Simulation summary

crystal & symmetry & system & theory & remark & strontium–oxygen distance for the 3 closest oxygen neighbors [Å] & stretching force constant between strontium and each of its 3 nearest oxygen atoms [eV/Å²] & Sr–O distance (4th nearest O atom) [Å] & bond-stretching force constant k between Sr and its 4th closest O atom [eV/Å²] & Sr–O distance (5th nearest O atom) [Å] & bond-stretching force constant k between Sr and its 5th closest O atom [eV/Å²] \\
\hline
ZnInGaO$_4$ & #160 & Sr at the Ga position, ordered approximant, net defect charge -1 e & HSE06 & its small supercell probably lowers the symmetry & 2.24 & 8.7 & 2.29 & 6.5 & 2.35 & 5.0 \\